First-principles data

Q: What does optB88-vdW//r2SCAN+rVV10 give for H2O adsorbed on a full inhibitor layer of pivalic acid (bound by tBuCOOH + OH* → C5H9O2* + H2O; 3.3 per nm²) on a-HfO$_{2}$ with an OH site density of 6.7 sites/nm² (1.19 nm² periodic slab model) (remark: r2SCAN+rVV10 missed its lab check on layers' densities and losses; one patch of a glass that a learned potential made)?
A: The ΔE$_{ads}$ for the molecularly adsorbed state (negative = stable) is -0.76 eV.

Q: What does harmonic transition-state theory on rev-vdW-DF2 give for the reaction Mo((CH3)3CN)2(N(CH3)2)2* → Mo((CH3)3CN)(N(CH3)2)2* + (CH3)3CN* on Mo(110) precovered with 1.1 (CH3)3CN per nm² (1.75 nm² cell) (remark: this method missed its lab check on clean surfaces' barriers; only an estimate, as no saddle converged; may be too fast, as any rise to the separated fragments isn't counted)?
A: The decadic logarithm of the reactive sticking coefficient at 300 °C in the absence of blocking by the layer is 0.0.

Q: What does r2SCAN give for interstitial H atom in the vicinity of the a-SiO$_{2}$/a-InGaZnO$_{4}$ interface (within amorphous InGaZnO$_{4}$, 3.5 Å off interface 1, attached to 1 O in charge state q = +1, to 1 Ga in charge state q = -1, electron chemical potential at the VBM of a-InGaZnO$_{4}$, H$_{2}$ molecules as reference) (remark: one site in one model; not checked against measurements)?
A: The defect formation energy E$_{f}$ for q = +1 is -2.40 eV.

Q: What does ωB97X-D3(BJ) give for the transition state of the gas-phase reaction Si(CH3)3(N(CH3)2) + Si(OH)(CH3)(OSiH3)2 → Si(CH3)(OSiH3)2(OSi(CH3)3) + HN(CH3)2 (singlet path; second reactant: a molecular model of a silanol beside a methyl; surface modeled: a low-k organosilicate)?
A: The Si-N distance (breaking bond) is 1.90 Å, the order of the breaking silicon-nitrogen bond from Mayer analysis is 0.76, the H-O distance (breaking bond) is 1.61 Å, the order of the breaking hydrogen-oxygen bond from Mayer analysis is 0.14, the bond-forming Si···O distance is 2.31 Å and the Mayer bond order of the developing silicon–oxygen bond is 0.28.

Task: estimate the r2SCAN result for an O atom (bonded to 2 In, 1 Ga and 1 Zn; 3.38 Å from the defect) at an O vacancy (charge 0; the missing O was bonded to 2 In and 1 Zn; nearest metals Zn at 1.7 Å, In at 1.9 Å, In at 2.1 Å, In at 3.3 Å and Zn at 3.5 Å) in amorphous In-Ga-Zn oxide (In:Ga:Zn = 2:1:3) (remark: such values missed their lab check; a learned potential made the glass; it may ionize in a larger cell).
Answer: nuclear quadrupole coupling constant C_Q of ¹⁷O 3.78 MHz and η$_{Q}$ 0.71

Task: estimate the optB88-vdW//rev-vdW-DF2 result for HBr adsorbed on Si-terminated Mo3Si(110) (remark: the same calculation in rev-vdW-DF2 missed its lab check on binding energies; some starts fell apart, so it may be short-lived).
Answer: adsorption Gibbs free energy ΔG$_{ads}$(T, p) at T = 200 °C and p = 10 Pa, harmonic approximation 0.67 eV, adsorption Gibbs free energy ΔG$_{ads}$(T, p) at T = 300 °C and p = 10 Pa, harmonic approximation 0.88 eV and adsorption Gibbs free energy ΔG$_{ads}$(T, p) at T = 400 °C and p = 10 Pa, harmonic approximation 1.08 eV

Task: estimate the transition-state theory on r2SCAN+rVV10 (no better than guessing on published processes) result for the initial uptake of HfCl4 with no inhibitor on clean C54-TiSi$_{2}$(001) relative to a-SiO$_{2}$ with a surface coverage of 4.1 OH nm⁻² (at 10 Pa precursor) (remark: this method missed its lab check on sticking probabilities; first steps on ideal surfaces, not a film's selectivity; one patch of a glass that a learned potential made; the slab has a lower form; this approach missed its lab check on selectivity; uptake on TiSi2(001) may be too high).
Answer: lg of the uptake rate on TiSi$_{2}$(001) relative to that on SiO$_{2}$, at 150 °C 0.0, lg of the uptake rate on TiSi$_{2}$(001) relative to that on SiO$_{2}$, at 250 °C 0.0 and lg of the uptake rate on TiSi$_{2}$(001) relative to that on SiO$_{2}$, at 350 °C 0.0

Task: estimate the CCSD(T)//ωB97X-D3(BJ) result for the gas-phase dissociative ionization e⁻ + InFI → InI + F⁺ + 2 e⁻ (remark: not checked against measurements).
Answer: thermodynamic threshold (T = 0 K) 20.18 eV

Q: What does harmonic transition-state theory on rev-vdW-DF2 give for the reaction SiI3CH3* → CH3* + SiI3* on Si-terminated tetragonal MoSi2(112) (remark: this method missed its lab check on barriers; the surface itself rearranges; only an estimate, as no saddle converged; further bonds break past the saddle)?
A: The log10(k$_{f}$/s⁻¹) at 200 °C is 10.9, the log10(k$_{f}$/s⁻¹) at 300 °C is 11.3, the log10(k$_{f}$/s⁻¹) at 400 °C is 11.6, the log₁₀(k_−1/s⁻¹), reverse step, per site with θ = 1 for each reacting adsorbate, T = 300 °C is 0.4 and the log10 of the reaction probability per gas-surface collision at 300 °C is -0.1.

Q: What does r2SCAN + transition-state theory give for H interstitial in amorphous In-Ga-Zn-O (In:Ga:Zn = 1:1:2) (site-averaged) (remark: a learned potential made the glass; not checked against measurements; in r2SCAN it would probably ionise first at some sites)?
A: The log10 hopping rate [s⁻¹], easiest (lowest-E$_{a}$) H hop among metals, charge -1, 100 °C is 3.0, the log10 hopping rate [s⁻¹], easiest (lowest-E$_{a}$) H hop among metals, charge -1, 250 °C is 5.9 and the log10 hopping rate [s⁻¹], easiest (lowest-E$_{a}$) H hop among metals, charge -1, 400 °C is 7.5.

Q: What does ωB97M-V without VV10//ωB97X-D3(BJ) give for gaseous IrCp(C2Me2)(CO) (name: (2-butyne)(carbonyl)(cyclopentadienyl)iridium)?
A: The dipole moment is 2.67 D.

Task: estimate the HSE06 (relaxed in HSE06) result for interstitial chlorine in amorphous gallium zinc oxide (Ga:Zn = 5:1) (at a site where it rests at charge -1 as a chloride ion, with Cl bonded to Ga at 2.26 Å, Fermi level at the conduction band minimum, against ½Cl2) (remark: a learned potential made the glass; not checked against measurements; one site in one model; includes a lasting rearrangement of the glass).
Answer: E^f (q = -1) -1.62 eV

Task: estimate the r2SCAN result for Sn-doped polar orthorhombic Hf$_{0.5}$Zr$_{0.5}$O$_{2}$ (Pca2₁) with Sn on 6.25% of cation sites ((001)-oriented film at 0% biaxial strain, single Hf$_{15}$Zr$_{15}$Sn$_{2}$O$_{64}$ special quasirandom structure) (remark: not checked against measurements).
Answer: calculated bandgap energy (counting any defect levels) 4.30 eV

Q: What does HSE06 on r2SCAN geometries give for a Ga atom (bonded to 4 O; 3.48 Å from the defect) at an O vacancy (charge +2; the missing O was bonded to 1 In and 2 Ga; nearest metals In at 2.1 Å, Ga at 2.3 Å, Ga at 2.5 Å, Ga at 2.6 Å and Ga at 3.5 Å) in amorphous indium gallium zinc oxide with an atomic ratio of In:Ga:Zn = 2:3:1 (remark: such values missed their lab check; a learned potential made the glass)?
A: The ⁷¹Ga quadrupolar coupling constant C_Q is -24.6 MHz.

Q: What does BEEF-vdW on rev-vdW-DF2 geometries give for an ordered monolayer of the aminosilane C12H29NSi (O-H* + R-SiMe2(NMe2) → O-SiMe2R* + HNMe2, R = octyl) on OH/NH-terminated β-Si$_{3}$N$_{4}$(0001) (6.0 and 6.0 nm⁻², respectively) (molecular coverage 2 nm⁻², 1 per periodic cell) (remark: this kind of calculation missed its lab check; such changes were mostly too negative)?
A: The Φ$_{coated}$ − Φ$_{uncoated}$ (step in E$_{vac}$ at zero band bending) is -1.08 eV.

Task: estimate the r2SCAN + Landauer transport result for Ni substituting for Si at the asymmetric 104° grain boundary (2 -3 5)/(-1 0 -1) in MnP-type NiSi (antisite coverage 6.33 atoms/nm², most stable arrangement identified) (remark: this method missed its lab check on pure metals' clean boundaries; may depend on the cell's size; may not be converged).
Answer: specific resistance 2.72 fΩ m², mean electron reflection probability for incidence from the (2 $\bar{3}$ 5) grain 60.5 %, mean electron reflection probability for incidence from the ($\bar{1}$ 0 $\bar{1}$) grain 63.4 % and specific Landauer conductance (per unit area) 0.2281 ×10¹⁵ S/m²

Q: What does HSE06 give for the Al$_{i}$ defect in zinc blende gallium(III) arsenide (in the q = +1 charge state)?
A: The nearest-neighbor Al–As distance is 2.42 Å, the spring constant for stretching between aluminum and the closest arsenic atom is 7.2 eV/Å², the 2nd to 4th shortest Al–As interatomic distance is 2.52 Å, the k$_{stretch}$(Al–As) for the 2nd–4th closest As atoms to Al is 4.8 eV/Å², the nearest-neighbor Al–Ga distance is 2.62 Å and the spring constant for stretching between aluminum and the closest gallium atom is 3.9 eV/Å².

Q: What does HISS give for interstitial O atom in the vicinity of the a-Al$_{2}$O$_{3}$/a-InGaZnO$_{4}$ interface (3.9 Å into the amorphous InGaZnO4 from interface 1, bonded to 1 Ga + 2 O at charge +2, bonded to 1 Ga + 2 In at charge -2) (remark: one site in one model; its depth differs with its charge; the same calculation in HSE06 missed its lab check)?
A: The E(+2/+1) − E$_{V}$, with E$_{V}$ of amorphous InGaZnO$_{4}$ is 1.14 eV and the E(+1/0) − E$_{V}$, with E$_{V}$ of amorphous InGaZnO$_{4}$ is 1.77 eV.

Q: What does LAK + Boltzmann transport with a constant mean free path give for Y$_{5}$Pt$_{3}$ (P6$_{3}$/mcm) (DFT-r2SCAN optimised crystal structure) (remark: not checked against measurements)?
A: The transverse orbital magnetoresistance ratio averaged over three axes for field times mean free path of 100 T nm is 2.8 %, the transverse orbital magnetoresistance ratio averaged over three axes for field times mean free path of 1000 T nm is 62 %, the longitudinal orbital MR ratio [ρ(B) − ρ(0)]/ρ(0) at Bℓ = 100 T nm, three-axis mean is 1.3 % and the longitudinal orbital MR ratio [ρ(B) − ρ(0)]/ρ(0) at Bℓ = 1000 T nm, three-axis mean is 25 %.

Task: estimate the PBEsol on rescaled r2SCAN geometries result for a free-standing 1.08 nm thick (111) film of RhSi (P213) (16 atomic layers, unlike faces with the top one Rh-terminated and cut 0.81 Å above the next Si layer) (remark: this method missed its lab check on elements' work functions).
Answer: average work function of the top and bottom surfaces 4.90 eV

Task: estimate the r2SCAN+rVV10 result for a single Mn adatom on Ru(0001), with a full layer of H in fcc hollows.
Answer: distance to the closest H atom at the energetically most favorable site 1.95 Å, vertical distance above the outermost atom of the clean surface, at the minimum-energy site 1.05 Å, Bader charge at the preferred adsorption site 0.84 e and Hirshfeld spin moment (absolute value) of the adsorbed atom at its global-minimum adsorption site 4.42 μB

Task: estimate the ωB97M-V//ωB97X-D3(BJ) result for the gas-phase dissociative electron attachment e⁻ + ZrF4(NCMe) → ZrF3(NCMe)⁻ (rearranged) + F (NCMe: acetonitrile) (remark: not checked against measurements).
Answer: thermodynamic threshold (T = 0 K) 4.22 eV

Task: estimate the r2SCAN+rVV10 result for the reaction MoO2Cl2 → MoO2Cl* + Cl* at a full inhibitor layer of ethanol (bound by EtOH → C2H5O* + ½ H2; 4.2 per nm²), less one molecule per cell, on clean Pt(111) surface (1.67 nm² periodic slab model) (remark: not checked against measurements; a lower path may exist; from a constrained structure, not a true saddle; the top may be a constrained point on the way into the layer).
Answer: ΔE‡ relative to the separated reactants -0.43 eV and ΔE‡ shift of the TS level by the inhibitor (inhibited − uninhibited, best site on each) 1.16 eV

Task: estimate the HSE06-D3(BJ)//r2SCAN+rVV10 with a CCSD(T) cluster correction result for the reaction O-SiHCl2* + H → O-SiHCl* + HCl (ligand's removal by a hydrogen atom; following O-H* + SiHCl3 → O-SiHCl2* + HCl; the grafted Si is bonded to one O of the surface) on (101) surface of α-cristobalite SiO$_{2}$ with 4.9 Q³ silanols per nm² (computational cell spanning 1.63 nm^2) (remark: not checked against measurements).
Answer: E(TS) − E(adsorbed reactants) 0.97 eV, saddle-point energy relative to the reactant asymptote 0.95 eV, activation barrier for the reverse reaction, starting from the adsorbed products 0.90 eV and overall energy barrier including desorption (largest rise from any state to a subsequent one) 0.97 eV

Q: What does detailed balance with unit sticking on rev-vdW-DF2 give for HCHO adsorbed on the Ni(111) surface (remark: this method missed its lab check on binding energies)?
A: The log10(k$_{d}$/s⁻¹) for desorption at 200 °C is 7.0, the log10(k$_{d}$/s⁻¹) for desorption at 300 °C is 8.7 and the log10(k$_{d}$/s⁻¹) for desorption at 400 °C is 9.9.

Task: estimate the PBEsol ΔSCF on r2SCAN geometries result for the Ge$_{Si}$–H$_{i}$ pair in 4H-carborundum (P6$_{3}$mc) (4H polytype, charge +1, on the Si site with 4 C at 1.89 to 1.90 Å, atom: Ge with 4 C at 1.94 to 2.04 Å, part of the defect) (remark: such values missed their lab check).
Answer: Ge 2p core-level binding energy shift relative to substitutional Ge on the Si site in charge state 0 0.88 eV

Q: What does HSE06 on r2SCAN geometries give for an O atom (bonded to 2 Ga and 1 Zn at 1.85 to 1.95 Å) (the higher in coupling of 2 such) in amorphous InGaZnO4 (defect-free, quenched sample 8) (remark: such values missed their lab check; a learned potential made the glass)?
A: The nuclear quadrupole coupling constant C_Q of ¹⁷O is 5.00 MHz.

Q: What does PBE0-D3(BJ)//ωB97X-D3(BJ) give for the gas-phase proton-transfer reaction MoOF$_{4}$ + HI → MoOF$_{3}$I + HF (remark: the same calculation in ωB97M-V missed its lab check on activation energies; part of the path wasn't followed, so the barrier may be higher)?
A: The ΔH‡ (298 K, singlet path, vs. separated reactants) is 49.0 kJ/mol.

Q: What does r2SCAN give for the F$_{i}$ defect in α-titanium (P6$_{3}$/mmc) (at the global minimum of its migration energy profile) (remark: the same calculation in PBEsol missed its lab check)?
A: The lowest principal elastic dipole moment (positive sign: defect expands the lattice) is 3.9 eV, the median of the three elastic dipole tensor eigenvalues (positive when the crystal tends to expand) is 3.9 eV and the largest principal value of the elastic dipole tensor (positive for lattice expansion) is 5.7 eV.

Q: What does ωB97M-V/SMD//B3LYP-D4 give for HF$_{2}$⁻-mediated Ge–O bond scission in the GeO$_{2}$ model cluster Ge(OH)$_{3}$-OGeH$_{3}$ in water (3 additional explicit water molecules, 1 M etchant, associative mechanism) (remark: this method missed its lab check)?
A: The electronic complexation energy (reactant complex minus separated reactants) is -59.4 kJ/mol, the E$_{el}$(TS1, Ge-F formation) − E$_{el}$(separated reactants) is -39.3 kJ/mol, the electronic energy change from the separated reactants to the first intermediate (adduct) is -62.2 kJ/mol, the E$_{el}$(TS2, H transfer) − E$_{el}$(separated reactants) is -51.5 kJ/mol, the electronic energy ΔE of intermediate 2 (adduct) referenced to the free reactants is -69.4 kJ/mol and the ΔE(TS3, Ge–O cleavage) relative to isolated reactants is -51.6 kJ/mol.

Task: estimate the vdW-DF2 result for HNEt2 adsorbed on bare W(110) (molecular adsorption, coverage 0.88 nm⁻²) (remark: the same calculation in r2SCAN+rVV10 missed its lab check).
Answer: binding energy to the surface (negative if bound) -1.00 eV

Task: estimate the scalar-relativistic PBE0 result for a pair of neutral Mg and Hf atoms in vacuum (collision: head-on, energy: CM frame, electronic state: lowest found) (remark: not checked against measurements; lacks spin-orbit coupling, which matters here).
Answer: turning-point distance for a collision energy of 1 eV 2.296 Å, turning-point distance for a collision energy of 3 eV 2.034 Å, turning-point distance for a collision energy of 10 eV 1.648 Å, turning-point distance for a collision energy of 30 eV 1.324 Å and turning-point distance for a collision energy of 100 eV 1.016 Å